r2SCAN gives Au₂LaGeSi [I4mm] (remark: without LO-TO splitting) a highest optical phonon frequency at Γ of 346 cm^-1. PBEsol predicts that AlCoIrZr [F4̄3m] (remark: without LO-TO splitting) has a highest optical phonon frequency at Γ of 287 cm^-1.